Simulation summary

| Compound | Space group | System | Method | Remark | Result |
|---|---|---|---|---|---|
| In$_{5}$PSb$_{4}$ | No. 160 | - | PET-OMAD-S (machine-learned potential) | - | atomic volume 32.6 Å3/atom |
| Ge$_{2}$ZrTiO$_{8}$ | No. 111 | - | r²SCAN | doubtful: it includes the strain energy of another functional's geometry | ΔE$_{f}$ -2.48 eV per atom |
| Ti$_{3}$SiO$_{8}$ | No. 65 | - | HSE06 | - | calculated minimum direct band gap 3.109 eV |
| Pb2ZrTiO6 | P4/mmm | - | r²SCAN | - | lattice parameter along the a axis 4.072 Å; c-axis lattice parameter 8.062 Å; mass density 8.066 g/cm3; mean nearest-neighbour (NN) spacing 2.149 Å; minimum distance from Pb to its nearest neighbors 2.787 Å; longest Pb–neighbour distance in the first coordination sphere 2.946 Å |
| tetragonal lithium indate | - | biaxial ε$_{∥}$ = +2.4%, (001) plane | GGA-PBEsol | - | low-frequency dielectric constant 25.6 |
| BST 50/50 | No. 99 | - | GGA-PBEsol | doubtful | m$_{h}$* (harmonic average over directions) 1.175 mₑ |
| AuCuIn$_{2}$Sn$_{4}$ | No. 164 | - | PET-OMat-S (machine-learned potential) | - | elastic tensor component C$_{44}$ 11.77 GPa; Poisson's ratio (Voigt–Reuss–Hill average) 0.359; v$_{L}$ (polycrystal) 2.446 km s⁻¹; transverse elastic wave velocity in the polycrystal 1.149 km s⁻¹; Debye characteristic temperature from elastic data 129.1 K |
| Al4PAs3 | Cm | - | PBE+D3(BJ) | - | ΔE$_{f}$ -0.45 eV per atom |
| Zn$_{2}$SnSiO$_{6}$ | No. 146 | - | MACE-MPA-0 (machine-learned potential) | without LO-TO splitting | ω$_{max}$(Γ) 659 cm-1 |
| W$_{2}$CoPt | No. 25 | - | EAM (force field) | - | atomic volume 15.4 Å3/atom |
| GaNbC2 | P63mc | - | PET-OMat-S+D3(BJ) (machine-learned potential) | - | Hill shear modulus 49.63 GPa; Young's modulus (Voigt–Reuss–Hill average) 134.5 GPa; elastic tensor component C$_{11}$ 247.2 GPa; elastic tensor component C$_{12}$ 138.6 GPa; elastic tensor component C$_{13}$ 95.36 GPa; elastic tensor component C$_{33}$ 247.1 GPa |
| LiTi$_{2}$O$_{4}$ spinel | - | biaxial ε$_{∥}$ = +1.5%, (001) plane | PBEsol+U | - | D(E) averaged from about 0.4 eV below to about 0.4 eV above E$_{F}$ 0.318 states/eV per atom |
| zinc-blende SiGe | F-43m | - | PW91 | - | Hill shear modulus 55.04 GPa; Young's modulus (Voigt–Reuss–Hill average) 131.7 GPa; elastic tensor component C$_{11}$ 127.6 GPa; elastic tensor component C$_{12}$ 44.60 GPa; elastic tensor component C$_{44}$ 66.50 GPa |
| WMoSeTe$_{3}$ | No. 156 | - | optB88-vdW | doubtful: it includes the strain energy of another functional's geometry | ΔE$_{f}$ -0.19 eV per atom |
| Ge2BiSb3Te8 | Pm | - | PET-OMAD-S (machine-learned potential) | - | ΔE$_{f}$ -0.03 eV per atom |
| Ti$_{2}$SiGe | No. 10 | - | GGA-PBE | without LO-TO splitting | ω$_{max}$(Γ) 339 cm-1 |